Relaxed structures from a DFT study of the reaction Ga-N-H* + TiCl4 → Ga-N-TiCl3* + HCl (next cycle's ligand exchange; following N-H* + GaMe3 → N-GaMe2* + CH4 and then N-GaMe2* + NH3 → N-GaMe(NH2)* + CH4 and then N-GaMe(NH2)* + NH3 → N-Ga(NH2)2* + CH4; the grafted Ga is bonded to one N and one NH2 of the surface) on β-Si3N4(0001) with 6.0 NH2 and 6.0 NH per nm²

They can include metastable forms, forms that only their symmetry keeps from distorting, and reference structures, such as a clean host or a free molecule. Many lattices were held, and may come from another functional. Learned potentials proposed many of the starting structures, and made any amorphous part.

A slab (4 Cl, 1 Ga, 48 H, 71 N, 45 Si and 1 Ti atoms), relaxed in r2SCAN+rVV10 with the first 60 atoms held:
170
Lattice="13.1581 0 0 -6.5791 11.3953 0 0 0 27.5" pbc="T T F"
H 10.907 0.976 6
H 6.859 1.361 6
H 1.971 1.461 6
H 4.328 4.775 6
H 0.28 5.159 6
H 8.55 5.26 6
H -2.251 8.573 6
H 6.859 8.958 6
H 1.971 9.058 6
H 4.546 1.866 6.36
H -0.657 2.727 6.36
H 9.268 3.005 6.359
H -2.033 5.664 6.36
H 5.922 6.525 6.36
H 2.69 6.803 6.359
H 4.546 9.463 6.36
H -0.657 10.323 6.36
H -3.89 10.602 6.359
N 8.772 0 7.197
Si 10.487 0.212 7.197
Si 7.731 1.378 7.197
Si 1.52 2.207 7.197
N -0.203 2.392 7.197
N 4.609 2.426 7.197
N 8.752 2.779 7.197
N 2.193 3.798 7.197
Si 3.908 4.011 7.197
Si 1.152 5.177 7.197
Si 8.099 6.006 7.197
N -1.97 6.225 7.197
N 6.376 6.19 7.197
N 2.173 6.577 7.197
N -4.386 7.597 7.197
Si -2.672 7.809 7.197
Si 7.731 8.975 7.197
Si 1.52 9.804 7.197
N -0.203 9.989 7.197
N 4.609 10.023 7.197
N -4.406 10.375 7.197
N 4.386 0 8.649
N 10.985 1.02 8.649
N 1.97 1.372 8.649
N 6.782 1.406 8.649
Si 5.059 1.591 8.649
Si -1.152 2.42 8.649
Si 9.251 3.586 8.649
N -2.193 3.798 8.649
N 4.406 4.818 8.649
N 0.203 5.205 8.649
N 8.549 5.171 8.649
Si -1.52 5.39 8.649
Si 5.427 6.218 8.649
Si 2.672 7.384 8.649
N 4.386 7.597 8.649
N -2.173 8.617 8.649
N 1.97 8.969 8.649
N 6.782 9.003 8.649
Si 5.059 9.188 8.649
Si -1.152 10.017 8.649
Si -3.908 11.183 8.649
N 8.772 0 10.125
Si 10.493 0.202 10.098
Si 7.742 1.394 10.1
Si 1.505 2.206 10.102
N -0.218 2.398 10.092
N 4.615 2.409 10.091
N 8.756 2.8 10.097
N 2.191 3.797 10.128
Si 3.911 3.994 10.1
Si 1.155 5.186 10.103
Si 8.087 6.01 10.104
N -1.964 6.214 10.094
N 6.36 6.19 10.096
N 2.184 6.586 10.091
N -4.388 7.601 10.133
Si -2.665 7.799 10.105
Si 7.733 8.989 10.103
Si 1.508 9.806 10.092
N -0.216 9.976 10.098
N 4.612 10.008 10.101
N -4.398 10.387 10.093
N 10.98 1.022 11.538
Si 5.082 1.566 11.541
Si 2.677 7.393 11.544
N 1.971 8.97 11.54
Si -3.898 11.197 11.548
N 1.956 1.369 11.551
N 6.799 1.417 11.55
Si -1.167 2.418 11.551
Si 9.241 3.613 11.561
N -2.196 3.807 11.648
N 4.408 4.793 11.559
N 0.212 5.232 11.559
N 8.528 5.189 11.564
Si -1.511 5.395 11.562
Si 5.413 6.2 11.551
N -2.169 8.591 11.567
N 6.786 9.021 11.558
Si 5.06 9.207 11.586
Si -1.147 9.983 11.569
N -2.176 11.374 11.641
N 4.391 7.596 11.661
N -0.155 2.421 12.928
N 4.555 2.413 12.914
N 8.736 2.752 12.945
N 6.413 6.202 12.935
N -2.037 6.254 12.943
N 2.199 6.509 12.935
N -4.386 10.328 12.933
Si 10.495 0.24 13.006
Si 7.719 1.384 13.02
Si 1.537 2.201 13.016
Si 3.896 3.976 13.004
Si 1.142 5.154 13.022
Si 8.109 6.009 13.038
Si -2.699 7.827 13.035
Si 7.726 8.984 13.002
Si 1.582 9.842 12.976
N -0.122 9.988 12.954
N 4.55 10.058 12.965
N 8.782 0.03 13.166
N 2.19 3.792 13.16
N 8.743 7.61 13.194
H 4.143 1.784 13.604
H 9.5 2.694 13.622
H -0.487 3.101 13.615
H -2.434 5.618 13.635
H 3 6.382 13.553
H -3.615 10.249 13.601
H -0.457 10.684 13.626
H 5.969 6.714 13.689
H 1.97 7.98 14.328
N 10.911 1.184 14.389
N 6.716 1.278 14.418
N 2.113 1.391 14.422
N 0.153 5.097 14.428
N -2.273 8.743 14.43
N 2.222 8.97 14.38
N 6.713 9.182 14.439
H 11.88 1.424 14.542
N 4.365 4.766 14.463
N 8.653 5.203 14.455
H 1.899 0.417 14.57
H 6.025 2.001 14.564
H 8.37 4.246 14.612
H 5.361 4.847 14.631
H -0.522 5.84 14.554
H -1.296 8.937 14.597
Ga 4.383 9.12 14.613
H 6.674 10.185 14.614
H 10.452 0.925 15.252
H 7.196 1.056 15.281
H 2.097 1.92 15.283
H 3.915 4.392 15.293
H 0.655 4.926 15.292
H 8.64 5.746 15.309
H 3.99 6.634 15.287
H -2.745 8.477 15.285
H 7.117 8.765 15.284
H 1.842 9.301 15.268
H 5.53 7.059 15.495
N 4.584 7.428 15.507
N 4.392 9.936 16.393
H 5.201 10.497 16.646
H 3.572 10.461 16.684
Cl 2.12 8.058 17.333
Cl 6.79 8.206 17.461
Ti 4.429 8.058 17.608
Cl 4.48 5.872 18.18
Cl 4.381 9.253 19.493

A slab (4 Cl, 1 Ga, 48 H, 71 N, 45 Si and 1 Ti atoms), relaxed in r2SCAN+rVV10 with the first 60 atoms held:
170
Lattice="13.1581 0 0 -6.5791 11.3953 0 0 0 27.5" pbc="T T F"
H 10.907 0.976 6
H 6.859 1.361 6
H 1.971 1.461 6
H 4.328 4.775 6
H 0.28 5.159 6
H 8.55 5.26 6
H -2.251 8.573 6
H 6.859 8.958 6
H 1.971 9.058 6
H 4.546 1.866 6.36
H -0.657 2.727 6.36
H 9.268 3.005 6.359
H -2.033 5.664 6.36
H 5.922 6.525 6.36
H 2.69 6.803 6.359
H 4.546 9.463 6.36
H -0.657 10.323 6.36
H -3.89 10.602 6.359
N 8.772 0 7.197
Si 10.487 0.212 7.197
Si 7.731 1.378 7.197
Si 1.52 2.207 7.197
N -0.203 2.392 7.197
N 4.609 2.426 7.197
N 8.752 2.779 7.197
N 2.193 3.798 7.197
Si 3.908 4.011 7.197
Si 1.152 5.177 7.197
Si 8.099 6.006 7.197
N -1.97 6.225 7.197
N 6.376 6.19 7.197
N 2.173 6.577 7.197
N -4.386 7.597 7.197
Si -2.672 7.809 7.197
Si 7.731 8.975 7.197
Si 1.52 9.804 7.197
N -0.203 9.989 7.197
N 4.609 10.023 7.197
N -4.406 10.375 7.197
N 4.386 0 8.649
N 10.985 1.02 8.649
N 1.97 1.372 8.649
N 6.782 1.406 8.649
Si 5.059 1.591 8.649
Si -1.152 2.42 8.649
Si 9.251 3.586 8.649
N -2.193 3.798 8.649
N 4.406 4.818 8.649
N 0.203 5.205 8.649
N 8.549 5.171 8.649
Si -1.52 5.39 8.649
Si 5.427 6.218 8.649
Si 2.672 7.384 8.649
N 4.386 7.597 8.649
N -2.173 8.617 8.649
N 1.97 8.969 8.649
N 6.782 9.003 8.649
Si 5.059 9.188 8.649
Si -1.152 10.017 8.649
Si -3.908 11.183 8.649
Si 10.493 0.202 10.097
Si 7.742 1.388 10.094
Si 1.504 2.208 10.095
N -0.221 2.394 10.095
N 4.614 2.413 10.084
N 8.762 2.795 10.102
N 2.189 3.798 10.121
Si 3.91 3.998 10.099
Si 1.157 5.189 10.101
Si 8.086 6.01 10.105
N -1.967 6.213 10.093
N 6.358 6.193 10.104
N 2.183 6.59 10.095
N -4.389 7.602 10.13
Si -2.668 7.799 10.102
Si 7.731 8.987 10.107
Si 1.509 9.806 10.094
N -0.215 9.973 10.097
N 4.619 10.011 10.105
N -4.4 10.384 10.09
N 2.195 11.393 10.112
N 10.97 1.02 11.548
N 1.954 1.366 11.536
N 6.795 1.398 11.532
Si 5.082 1.565 11.527
N 1.969 8.976 11.547
Si -3.897 11.197 11.54
Si -1.166 2.411 11.555
Si 9.244 3.617 11.559
N 4.396 4.806 11.557
N 0.211 5.231 11.552
N 8.54 5.198 11.565
Si -1.508 5.393 11.556
Si 5.413 6.206 11.569
Si 2.671 7.398 11.553
N -2.167 8.587 11.563
N 6.79 9.019 11.573
Si 5.064 9.206 11.59
Si -1.149 9.983 11.566
N -2.178 11.373 11.63
N -2.191 3.805 11.652
N 4.386 7.602 11.666
N -0.156 2.402 12.943
N 4.542 2.417 12.886
N 8.711 2.754 12.931
N -2.029 6.251 12.942
N 2.157 6.54 12.947
N -4.379 10.333 12.927
Si 10.459 0.207 12.995
Si 7.697 1.384 13.013
Si 1.549 2.201 12.997
Si 3.883 3.976 12.988
Si 1.134 5.162 13.017
Si 8.085 6.015 13.034
N 6.397 6.191 12.961
Si -2.694 7.822 13.028
Si 7.741 8.99 13.015
Si 1.566 9.83 12.99
N -0.138 9.98 12.961
N 4.567 10.059 12.979
N 8.759 0.027 13.124
N 2.176 3.8 13.129
N 8.752 7.603 13.183
H 4.12 1.793 13.578
H -0.458 3.12 13.608
H -2.374 5.601 13.645
H 2.916 6.466 13.619
H -3.611 10.271 13.6
H -0.462 10.692 13.623
H 9.019 3.194 13.791
H 5.952 6.624 13.789
H 11.964 1.28 14.343
N 6.677 1.312 14.382
N 2.207 1.405 14.375
H 10.522 1.977 14.445
N 0.141 5.063 14.416
N -2.269 8.731 14.427
N 2.211 9.047 14.448
H 1.926 0.446 14.519
N 10.97 1.06 14.463
H 5.962 2.018 14.476
N 4.313 4.708 14.485
N 8.6 5.198 14.471
N 6.806 9.193 14.507
H -0.518 5.799 14.621
H 1.884 8.091 14.57
H -1.298 8.96 14.582
Ga 4.495 9.1 14.606
H 5.295 4.848 14.683
H 8.03 4.456 14.854
H 6.989 10.115 14.904
H 4.175 6.59 15.045
H 2.055 1.916 15.237
H 8.917 5.791 15.226
N 4.812 7.36 15.219
H 7.068 8.495 15.197
H 7.138 1.101 15.26
H 3.858 4.259 15.27
H 0.559 4.69 15.257
H -2.739 8.48 15.286
H 1.924 9.608 15.255
H 4.96 7.386 16.224
N 4.512 10.098 16.313
Cl 0.048 0.768 16.588
Cl 8.624 0.226 16.691
Cl 10.573 3.056 16.682
Ti 10.883 0.78 16.751
H 5.394 9.855 16.763
H 3.79 9.66 16.885
Cl 10.979 0.496 18.965

A slab (4 Cl, 1 Ga, 48 H, 71 N, 45 Si and 1 Ti atoms), relaxed in r2SCAN+rVV10 with the first 60 atoms held:
170
Lattice="13.1581 0 0 -6.5791 11.3953 0 0 0 27.5" pbc="T T F"
H 10.907 0.976 6
H 6.859 1.361 6
H 1.971 1.461 6
H 4.328 4.775 6
H 0.28 5.159 6
H 8.55 5.26 6
H -2.251 8.573 6
H 6.859 8.958 6
H 1.971 9.058 6
H 4.546 1.866 6.36
H -0.657 2.727 6.36
H 9.268 3.005 6.359
H -2.033 5.664 6.36
H 5.922 6.525 6.36
H 2.69 6.803 6.359
H 4.546 9.463 6.36
H -0.657 10.323 6.36
H -3.89 10.602 6.359
N 8.772 0 7.197
Si 10.487 0.212 7.197
Si 7.731 1.378 7.197
Si 1.52 2.207 7.197
N -0.203 2.392 7.197
N 4.609 2.426 7.197
N 8.752 2.779 7.197
N 2.193 3.798 7.197
Si 3.908 4.011 7.197
Si 1.152 5.177 7.197
Si 8.099 6.006 7.197
N -1.97 6.225 7.197
N 6.376 6.19 7.197
N 2.173 6.577 7.197
N -4.386 7.597 7.197
Si -2.672 7.809 7.197
Si 7.731 8.975 7.197
Si 1.52 9.804 7.197
N -0.203 9.989 7.197
N 4.609 10.023 7.197
N -4.406 10.375 7.197
N 4.386 0 8.649
N 10.985 1.02 8.649
N 1.97 1.372 8.649
N 6.782 1.406 8.649
Si 5.059 1.591 8.649
Si -1.152 2.42 8.649
Si 9.251 3.586 8.649
N -2.193 3.798 8.649
N 4.406 4.818 8.649
N 0.203 5.205 8.649
N 8.549 5.171 8.649
Si -1.52 5.39 8.649
Si 5.427 6.218 8.649
Si 2.672 7.384 8.649
N 4.386 7.597 8.649
N -2.173 8.617 8.649
N 1.97 8.969 8.649
N 6.782 9.003 8.649
Si 5.059 9.188 8.649
Si -1.152 10.017 8.649
Si -3.908 11.183 8.649
N 8.771 0 10.124
Si 10.493 0.202 10.098
Si 7.742 1.394 10.1
Si 1.505 2.206 10.102
N -0.218 2.398 10.093
N 4.615 2.408 10.091
N 8.756 2.8 10.097
N 2.191 3.797 10.129
Si 3.911 3.994 10.1
Si 1.155 5.186 10.104
Si 8.088 6.009 10.105
N -1.963 6.214 10.095
N 6.36 6.19 10.096
N 2.183 6.586 10.091
N -4.388 7.601 10.133
Si -2.665 7.799 10.105
Si 7.733 8.988 10.102
Si 1.508 9.806 10.092
N -0.216 9.976 10.098
N 4.612 10.009 10.1
N -4.398 10.387 10.093
N 10.979 1.022 11.537
N 6.799 1.417 11.55
Si 5.082 1.565 11.54
Si 2.676 7.393 11.544
N 1.97 8.97 11.54
Si -3.899 11.196 11.549
N 1.956 1.369 11.551
Si -1.166 2.418 11.551
Si 9.242 3.613 11.561
N -2.195 3.808 11.65
N 4.408 4.793 11.559
N 0.213 5.232 11.56
N 8.529 5.189 11.564
Si -1.51 5.395 11.563
Si 5.413 6.2 11.551
N -2.17 8.591 11.567
N 6.785 9.019 11.556
Si 5.059 9.207 11.584
Si -1.147 9.983 11.569
N -2.177 11.373 11.642
N 4.39 7.597 11.66
N -0.155 2.419 12.929
N 4.555 2.412 12.912
N 8.737 2.752 12.944
N 6.413 6.203 12.934
N -2.035 6.256 12.945
N 2.201 6.509 12.934
N -4.391 10.328 12.934
Si 10.494 0.24 13.005
Si 7.718 1.384 13.019
Si 1.538 2.201 13.016
Si 3.898 3.976 13.004
Si 1.143 5.154 13.023
Si 8.109 6.008 13.039
Si -2.699 7.828 13.036
Si 7.724 8.981 13
Si 1.583 9.841 12.978
N -0.122 9.988 12.954
N 4.551 10.06 12.963
N 8.781 0.03 13.165
N 2.191 3.792 13.161
N 8.743 7.609 13.194
H 4.144 1.782 13.603
H 9.502 2.69 13.62
H -0.487 3.098 13.616
H -2.431 5.619 13.638
H 3.003 6.381 13.55
H -3.62 10.248 13.602
H -0.457 10.684 13.625
H 5.966 6.701 13.695
H 1.974 7.981 14.327
N 10.908 1.185 14.389
N 6.715 1.281 14.417
N 2.115 1.392 14.423
N 0.159 5.099 14.433
N -2.276 8.748 14.428
N 2.226 8.972 14.379
N 6.707 9.178 14.438
H 11.876 1.424 14.545
N 4.372 4.761 14.463
N 8.652 5.2 14.454
H 1.899 0.419 14.577
H 6.025 2.005 14.563
H 8.375 4.24 14.602
H 5.369 4.829 14.629
H -0.512 5.843 14.569
H -1.3 8.948 14.592
Ga 4.4 9.12 14.611
H 6.681 10.182 14.615
H 10.445 0.928 15.249
H 7.192 1.055 15.28
H 2.109 1.924 15.282
H 3.919 4.388 15.291
H 0.663 4.916 15.293
H 8.635 5.737 15.312
H 3.942 6.657 15.31
H -2.744 8.48 15.285
H 7.106 8.754 15.281
H 1.849 9.3 15.269
H 5.497 7.027 15.5
N 4.566 7.43 15.518
N 4.405 9.944 16.388
H 5.213 10.504 16.643
H 3.585 10.47 16.673
Cl 2.117 8.111 17.352
Cl 6.791 8.182 17.449
Ti 4.428 8.078 17.615
Cl 4.446 5.899 18.21
Cl 4.413 9.29 19.489

A slab (3 Cl, 1 Ga, 47 H, 71 N, 45 Si and 1 Ti atoms), relaxed in r2SCAN+rVV10 with the first 60 atoms held:
168
Lattice="13.1581 0 0 -6.5791 11.3953 0 0 0 27.5" pbc="T T F"
H 10.907 0.976 6
H 6.859 1.361 6
H 1.971 1.461 6
H 4.328 4.775 6
H 0.28 5.159 6
H 8.55 5.26 6
H -2.251 8.573 6
H 6.859 8.958 6
H 1.971 9.058 6
H 4.546 1.866 6.36
H -0.657 2.727 6.36
H 9.268 3.005 6.359
H -2.033 5.664 6.36
H 5.922 6.525 6.36
H 2.69 6.803 6.359
H 4.546 9.463 6.36
H -0.657 10.323 6.36
H -3.89 10.602 6.359
N 8.772 0 7.197
Si 10.487 0.212 7.197
Si 7.731 1.378 7.197
Si 1.52 2.207 7.197
N -0.203 2.392 7.197
N 4.609 2.426 7.197
N 8.752 2.779 7.197
N 2.193 3.798 7.197
Si 3.908 4.011 7.197
Si 1.152 5.177 7.197
Si 8.099 6.006 7.197
N -1.97 6.225 7.197
N 6.376 6.19 7.197
N 2.173 6.577 7.197
N -4.386 7.597 7.197
Si -2.672 7.809 7.197
Si 7.731 8.975 7.197
Si 1.52 9.804 7.197
N -0.203 9.989 7.197
N 4.609 10.023 7.197
N -4.406 10.375 7.197
N 4.386 0 8.649
N 10.985 1.02 8.649
N 1.97 1.372 8.649
N 6.782 1.406 8.649
Si 5.059 1.591 8.649
Si -1.152 2.42 8.649
Si 9.251 3.586 8.649
N -2.193 3.798 8.649
N 4.406 4.818 8.649
N 0.203 5.205 8.649
N 8.549 5.171 8.649
Si -1.52 5.39 8.649
Si 5.427 6.218 8.649
Si 2.672 7.384 8.649
N 4.386 7.597 8.649
N -2.173 8.617 8.649
N 1.97 8.969 8.649
N 6.782 9.003 8.649
Si 5.059 9.188 8.649
Si -1.152 10.017 8.649
Si -3.908 11.183 8.649
N 8.772 0.002 10.123
Si 10.493 0.205 10.098
Si 7.741 1.394 10.099
Si 1.506 2.206 10.103
N -0.217 2.398 10.092
N 4.613 2.409 10.089
N 8.757 2.799 10.096
N 2.193 3.797 10.13
Si 3.913 3.996 10.101
Si 1.157 5.186 10.105
Si 8.086 6.009 10.104
N -1.96 6.213 10.095
N 6.359 6.192 10.1
N 2.182 6.588 10.095
N -4.387 7.6 10.129
Si -2.665 7.797 10.103
Si 7.734 8.986 10.101
Si 1.508 9.809 10.093
N -0.217 9.979 10.096
N 4.613 10.012 10.095
N -4.403 10.388 10.094
N 10.982 1.023 11.539
N 6.794 1.416 11.547
Si 5.076 1.56 11.535
N 1.967 8.978 11.545
N 1.951 1.372 11.556
Si -1.163 2.419 11.552
Si 9.245 3.611 11.558
N -2.193 3.807 11.648
N 4.411 4.795 11.561
N 0.219 5.226 11.562
N 8.533 5.186 11.559
Si -1.503 5.393 11.562
Si 5.415 6.206 11.56
Si 2.671 7.399 11.55
N -2.171 8.59 11.563
N 6.785 9.012 11.555
Si 5.061 9.205 11.572
Si -1.156 9.986 11.562
Si -3.912 11.195 11.554
N -2.189 11.371 11.638
N 4.387 7.599 11.658
N -0.152 2.429 12.931
N 4.544 2.403 12.905
N 8.739 2.75 12.942
N 6.422 6.211 12.94
N -2.021 6.255 12.945
N 2.172 6.535 12.941
N -0.139 9.998 12.947
N 4.552 10.059 12.946
N -4.409 10.326 12.943
Si 10.49 0.237 13.003
Si 7.716 1.384 13.015
Si 1.54 2.211 13.02
Si 3.903 3.973 13.001
Si 1.145 5.165 13.029
Si 8.114 6.002 13.033
Si -2.69 7.823 13.031
Si 7.724 8.962 13
Si 1.562 9.845 12.98
N 8.778 0.031 13.157
N 2.199 3.804 13.172
N 8.755 7.6 13.184
H 4.13 1.777 13.596
H 9.502 2.684 13.618
H -0.488 3.109 13.616
H -2.415 5.619 13.64
H -3.634 10.244 13.606
H -0.475 10.691 13.62
H 2.886 6.554 13.666
H 5.982 6.643 13.749
N 10.913 1.168 14.393
N 6.713 1.281 14.414
N 2.116 1.4 14.426
N 0.161 5.094 14.44
N 8.668 5.193 14.445
N -2.272 8.741 14.429
N 2.172 9.035 14.421
H 11.888 1.401 14.527
N 4.467 4.704 14.462
H 1.887 8.062 14.508
Ga 4.425 9.065 14.54
N 6.713 9.103 14.456
H 1.895 0.427 14.571
H 6.013 1.997 14.552
H 8.389 4.234 14.594
H 5.47 4.659 14.608
H -0.496 5.847 14.594
H -1.296 8.943 14.596
H 6.766 10.074 14.761
H 4.382 6.354 14.867
H 7.043 8.537 15.24
H 10.486 0.867 15.259
H 7.199 1.077 15.278
H 2.109 1.929 15.288
H 3.999 4.392 15.308
H 0.663 4.879 15.293
H 8.637 5.731 15.302
N 4.417 7.318 15.274
H -2.739 8.46 15.282
H 1.864 9.498 15.275
N 4.465 9.763 16.364
H 3.662 10.277 16.707
H 5.301 10.254 16.66
Ti 4.391 7.627 17.05
Cl 6.566 7.998 17.725
Cl 2.266 8.235 17.724
Cl 4.226 5.471 17.76

A slab (3 Cl, 1 Ga, 47 H, 71 N, 45 Si and 1 Ti atoms), relaxed in r2SCAN+rVV10 with the first 60 atoms held:
168
Lattice="13.1581 0 0 -6.5791 11.3953 0 0 0 27.5" pbc="T T F"
H 10.907 0.976 6
H 6.859 1.361 6
H 1.971 1.461 6
H 4.328 4.775 6
H 0.28 5.159 6
H 8.55 5.26 6
H -2.251 8.573 6
H 6.859 8.958 6
H 1.971 9.058 6
H 4.546 1.866 6.36
H -0.657 2.727 6.36
H 9.268 3.005 6.359
H -2.033 5.664 6.36
H 5.922 6.525 6.36
H 2.69 6.803 6.359
H 4.546 9.463 6.36
H -0.657 10.323 6.36
H -3.89 10.602 6.359
N 8.772 0 7.197
Si 10.487 0.212 7.197
Si 7.731 1.378 7.197
Si 1.52 2.207 7.197
N -0.203 2.392 7.197
N 4.609 2.426 7.197
N 8.752 2.779 7.197
N 2.193 3.798 7.197
Si 3.908 4.011 7.197
Si 1.152 5.177 7.197
Si 8.099 6.006 7.197
N -1.97 6.225 7.197
N 6.376 6.19 7.197
N 2.173 6.577 7.197
N -4.386 7.597 7.197
Si -2.672 7.809 7.197
Si 7.731 8.975 7.197
Si 1.52 9.804 7.197
N -0.203 9.989 7.197
N 4.609 10.023 7.197
N -4.406 10.375 7.197
N 4.386 0 8.649
N 10.985 1.02 8.649
N 1.97 1.372 8.649
N 6.782 1.406 8.649
Si 5.059 1.591 8.649
Si -1.152 2.42 8.649
Si 9.251 3.586 8.649
N -2.193 3.798 8.649
N 4.406 4.818 8.649
N 0.203 5.205 8.649
N 8.549 5.171 8.649
Si -1.52 5.39 8.649
Si 5.427 6.218 8.649
Si 2.672 7.384 8.649
N 4.386 7.597 8.649
N -2.173 8.617 8.649
N 1.97 8.969 8.649
N 6.782 9.003 8.649
Si 5.059 9.188 8.649
Si -1.152 10.017 8.649
Si -3.908 11.183 8.649
N 8.771 0.001 10.124
Si 10.492 0.204 10.098
Si 7.741 1.394 10.099
Si 1.505 2.206 10.102
N -0.217 2.397 10.092
N 4.614 2.409 10.09
N 8.757 2.798 10.096
N 2.192 3.798 10.13
Si 3.913 3.996 10.102
Si 1.156 5.187 10.104
Si 8.085 6.008 10.104
N -1.961 6.213 10.095
N 6.358 6.192 10.101
N 2.182 6.588 10.095
N -4.387 7.599 10.129
Si -2.665 7.797 10.103
Si 7.734 8.986 10.1
Si 1.508 9.807 10.095
N -0.217 9.978 10.096
N 4.612 10.011 10.095
N -4.401 10.387 10.093
N 10.979 1.024 11.538
N 6.796 1.417 11.549
Si 5.078 1.563 11.537
N 1.966 8.976 11.548
N 1.953 1.371 11.553
Si -1.165 2.418 11.551
Si 9.243 3.611 11.559
N -2.195 3.807 11.647
N 4.409 4.794 11.563
N 0.216 5.228 11.562
N 8.53 5.186 11.561
Si -1.506 5.393 11.562
Si 5.413 6.205 11.562
Si 2.67 7.397 11.551
N -2.169 8.59 11.563
N 6.785 9.013 11.553
Si 5.06 9.204 11.571
Si -1.153 9.985 11.563
Si -3.907 11.195 11.551
N -2.185 11.373 11.638
N 4.386 7.598 11.659
N -0.154 2.429 12.928
N 4.546 2.406 12.909
N 8.738 2.749 12.943
N 6.416 6.208 12.943
N -2.029 6.252 12.945
N 2.176 6.53 12.943
N 4.548 10.059 12.943
N -4.399 10.322 12.936
Si 10.489 0.237 13.002
Si 7.717 1.383 13.017
Si 1.537 2.208 13.017
Si 3.901 3.975 13.004
Si 1.143 5.161 13.028
Si 8.109 6.002 13.035
Si -2.695 7.823 13.03
Si 7.726 8.966 12.997
Si 1.565 9.841 12.986
N -0.137 9.998 12.95
N 8.777 0.029 13.161
N 2.196 3.801 13.172
N 8.751 7.6 13.183
H 4.13 1.779 13.599
H 9.502 2.685 13.619
H -0.487 3.112 13.612
H -2.442 5.616 13.631
H 2.908 6.522 13.649
H -3.622 10.233 13.597
H -0.468 10.7 13.617
H 5.98 6.647 13.751
N 10.913 1.17 14.392
N 6.713 1.277 14.416
N 2.108 1.383 14.417
N 0.149 5.091 14.43
N -2.277 8.747 14.422
N 2.179 9.025 14.427
N 6.72 9.13 14.446
H 1.901 0.402 14.53
H 11.887 1.405 14.527
N 4.443 4.716 14.47
N 8.662 5.195 14.45
H 1.902 8.048 14.5
Ga 4.433 9.075 14.545
H 6.014 1.993 14.559
H 8.382 4.236 14.598
H 5.444 4.679 14.631
H -0.535 5.824 14.556
H -1.302 8.967 14.572
H 6.767 10.109 14.726
H 4.389 6.386 14.914
H 7.058 8.589 15.243
H 10.483 0.872 15.257
H 7.198 1.065 15.279
H 2.061 1.888 15.291
H 3.969 4.389 15.307
H 0.639 4.901 15.296
H 8.611 5.734 15.306
N 4.472 7.345 15.312
H -2.73 8.467 15.283
H 1.868 9.48 15.283
N 4.501 9.81 16.352
H 5.319 10.35 16.61
H 3.684 10.289 16.713
Ti 4.538 7.69 17.086
Cl 6.719 8.177 17.681
Cl 4.547 5.545 17.833
Cl 2.446 8.232 17.875
